{"formula": "CrSi2-type vanadium digermanide", "xc": "r²SCAN", "N(EF) [per eV per atom]": 0.38}